Calculated properties

According to r²SCAN+rVV10, C8H10O8 in P2_1/c has an electron band mass of 4.30 mₑ.
According to r2SCAN, Lu2Ti2O5Se2 in I4/mmm has an electron band mass of 0.92 mₑ.
According to r2SCAN, SrCaGe in Pnma has an electron band mass of 0.29 mₑ.
According to r²SCAN+rVV10, CsLiTlCl3 in P2_1/m has an electron band mass of 1.00 mₑ.
According to r2SCAN, LiAgZrF6 in P-31c has an electron band mass of 0.77 mₑ.
According to r2SCAN, CuPuF6 in P-1 has an electron band mass of 15.00 mₑ.
At the r²SCAN+rVV10 level, SrMg2Bi2 in P-3m1 shows an electron band mass of 0.22 mₑ.
At the r2SCAN level, KLi2CrH6 in Pnnm shows an electron band mass of 3.10 mₑ.
According to r2SCAN, Li2CaZrSe4 in P2/m has an electron band mass of 0.55 mₑ.
According to r2SCAN, SrRuSbO6 in P312 has an electron band mass of 3.10 mₑ.
According to r²SCAN+U, Cr(SeO3)F in P-1 has an electron band mass of 1.70 mₑ.
At the r²SCAN+rVV10 level, CNS2F5 in P-1 shows an electron band mass of 7.00 mₑ.
According to r²SCAN+rVV10, Tl2InBr3 in R-3c has an electron band mass of 0.35 mₑ.
At the r²SCAN+rVV10 level, Ba2CaS3 in P-3m1 shows an electron band mass of 0.44 mₑ.
At the r2SCAN level, 6H-perovskite Ba3BiRu2O9 shows an electron band mass of 25.00 mₑ.
At the r²SCAN+rVV10 level, RbIn4I5 in I4/m shows an electron band mass of 0.40 mₑ.
At the r2SCAN level, Rb3Ca2Cl2F5 in I4/mmm shows an electron band mass of 0.49 mₑ.
At the r2SCAN level, calcium selenogallate in Fddd shows an electron band mass of 0.61 mₑ.
At the r2SCAN level, iridium(III) sulfide in Pbcn shows an electron band mass of 1.00 mₑ.
At the r2SCAN level, ZrRuIrAl in F-43m shows an electron band mass of 0.27 mₑ.
At the r2SCAN level, KErMo2O8 in Pbcn shows an electron band mass of 4.30 mₑ.
According to r2SCAN, Be4H7Cl in Pmn21 has an electron band mass of 0.67 mₑ.
At the r²SCAN+rVV10 level, Fr2LiTlCl6 in Fm-3m shows an electron band mass of 0.50 mₑ.
According to r²SCAN+U+rVV10, Rb3Fe2Cl9 in P-3m1 has an electron band mass of 3.10 mₑ.